DFT results

Task: estimate the HSE06 result for TiCs4O4 (I-4, #82).
Answer: calculated Eg (direct) 4.20 eV

Q: What does HSE06 give for Ba16O17 (I4/mmm, #139)?
A: The calculated Eg (direct) is 3.31 eV.